{"compound": "Ti3PbO7", "space_group": "P21/m", "method": "HSE", "computed electronic band gap [eV]": 3.26}